First-principles data

r2SCAN+rVV10 gives monoclinic Ba₃Ag₂S₄ (C2/m) a mean Bader basin volume (Ag) of 20.2 Å³, a mean Bader basin volume (Ba) of 26.1 Å³ and a mean Bader basin volume (S) of 29.3 Å³. r2SCAN predicts that tetragonal Pt₂CuZn₅ (I4/mmm) has a mean Bader basin volume (Pt) of 19.1 Å³, a mean Bader basin volume (Cu) of 13.1 Å³ and a mean Bader basin volume (Zn) of 11.8 Å³. r2SCAN gives tetragonal ordered Ta₀.₅Nb₀.₅O₂ (I4₁md) a mean Bader basin volume (Ta) of 9.7 Å³, a mean Bader basin volume (Nb) of 10.9 Å³ and a mean Bader basin volume (O) of 12.6 Å³. r2SCAN predicts that orthorhombic MgRh₂Ga₃ (Cmmm) has a mean Bader basin volume (Mg) of 7.3 Å³, a mean Bader basin volume (Rh) of 23.2 Å³ and a mean Bader basin volume (Ga) of 17.1 Å³.